DFT results

According to r2SCAN+rVV10, Rh_3 on ML 1T-HfS₂ (putative ground state, reactive adsorption included) (remark: it reacts with the surface, and a lower structure may well be missing) has a shortest Rh-Rh internuclear distance in the cluster of 2.63 Å, a shortest adsorbate–S(surface) distance of 2.27 Å, a qB(cluster) of -0.26 e, a cluster net spin magnetic moment from Hirshfeld analysis of 0.3 μB and a cluster–support adhesion energy, E_adh (gas-phase cluster fixed in the adsorbed geometry as reference, positive for binding) of 9.50 eV.
At the ωB97M-V//ωB97X-D3(BJ) level, the dissociation of MnO₂⁻ into MnO⁻ and O in the gas phase (remark: not checked against measurements; unsure, as CCSD(T) disagrees) shows a dissociation energy D_0 of 4.92 eV.
According to ωB97X-D3(BJ), the gas-phase oxidative addition Ru(C2H5)Cp(CO) + HI → RuH(C2H5)CpI(CO) has an atomic charge of Ru in the first reactant from Hirshfeld population analysis of 0.29 e, a d(I–H) of the reacting bond in the second reactant of 1.61 Å, a Mayer bond order (MBO) of the reactive I–H bond in the second reactant of 0.99 and a Hirshfeld charge on I in the second reactant of -0.06 e.
At the DFT (LDA) level, anatase TiO₂:Zn,W (1 Zn and 1 W at Ti sites, 8-formula-unit cell) (most stable ordering identified (P4̄2m), optimized at zero stress, undistorted anatase axes labeled so that a ≤ b) (remark: not checked against measurements) shows an a-axis lattice constant of 3.744 Å, a b-axis length of 3.744 Å, a lattice constant c of 9.664 Å and a Vf.u. of 33.86 Å^3.